L21 MnCo₂Ge, ε_biax = -3% in the (001) plane | r2SCAN meta-GGA | cell volume per atom 11.2 Å3/atom
PdPt₂SbTe [P2₁/m] | rMS-RPBEl | cell volume per atom 20.0 Å3/atom